Computed values

- α-cristobalite SiO2(101) with 4.9 single silanols per nm², loss peak (mostly the O-H stretch of weakly hydrogen-bonded OH bonded to Si; the higher in wavenumber of 2 such) in the infrared difference spectrum (after less before, reacting groups only, field normal to the surface, 20 cm-1 line width) of the step O-H* + SiMe2(NMe2)2 → O-SiMe2(NMe2)* + HNMe2, 1.6 nm² cell: r2SCAN+rVV10 (remark: not checked against measurements; the product may have lower forms) infrared intensity lost (per cell, as that of one line of the same height) 8.4 km/mol